Computed values

epsilon1-tricopper germanide (space group Pmmn), (001)-oriented surface
functional: RPBE
remark: on (001), next to Cu
barrier to splitting gaseous H2S in RPBE: 0.53 eV
transition-state energy for splitting H2S in RPBE: 0.53 eV
energy of H2S's fragments side by side in RPBE: -0.05 eV